| formula | system | functional | remark | result |
|---|---|---|---|---|
| amorphous SiO2 with 4.1 OH groups/nm² | surface O atom (bonded to Si, and to N of the adsorbate; 1.1 Å below the adsorbate-free surface's top heavy atom) beside adsorbed atomic N, adsorbate coverage of 0.69 per nm² | HSE06 ΔSCF on r2SCAN+rVV10 geometries | its lab check passed, but had no case like this; one small patch, and a learned potential made the glass; the surface is metastable, as it has a lower form; a bond of the surface opens | core-level O 1s binding energy (from the vacuum level of the adsorbate-free surface, calibrated to one measured line) 539.31 eV; core-level O 1s binding-energy shift (relative to the substrate's own line) 1.14 eV |
| amorphous HfO2 with 6.7 OH groups/nm² | surface O atom (bonded to H and Hf, and to Al of the adsorbate; accepting an H bond from O; 2.0 Å below the adsorbate-free surface's top heavy atom) beside the adsorbed product of the step O-H* + AlMe2(OiPr) → O-AlMe(OiPr)* + CH4, adsorbate coverage of 0.84 per nm² | PBEsol ΔSCF on r2SCAN+rVV10 geometries | its lab check passed, but had no case like this; one small patch, and a learned potential made the glass; the product may have lower forms | core-level O 1s binding energy (from the vacuum level of the adsorbate-free surface, calibrated to one measured line) 536.64 eV; core-level O 1s binding-energy shift (relative to the substrate's own line) 2.12 eV |
| hydroxylated anatase TiO2(001), with 4.7 terminal OH per nm² | O atom (bonded to P, and to Ti of the surface) of intact adsorbed BuPO3H2, coverage 0.78 per nm² | PBEsol ΔSCF on r2SCAN+rVV10 geometries | its lab check passed, but had no case like this; the real surface's full reconstruction is left out | core-level O 1s binding energy (from the vacuum level of the adsorbate-free surface, calibrated to one measured line) 537.00 eV; core-level O 1s binding-energy shift (relative to the substrate's own line) 1.31 eV |
| hydroxylated monoclinic ZrO2(-111) surface (4.5 bridging OH/nm²) | O atom (bonded to C and Si, and to Zr of the surface; accepting an H bond from O; one of 3 alike) of intact adsorbed Si(nPr)(OMe)3, adsorbate coverage of 0.75 per nm² | r2SCAN ΔSCF on r2SCAN+rVV10 geometries | its lab check passed, but had no case like this; a bond of the surface opens | core-level O 1s binding energy (from the vacuum level of the adsorbate-free surface, calibrated to one measured line) 537.43 eV; core-level O 1s binding-energy shift (relative to the substrate's own line) 2.77 eV; initial-state part of the O 1s shift (relative to the substrate's own line) 1.60 eV; final-state (screening) part of the O 1s shift (relative to the substrate's own line) 1.17 eV |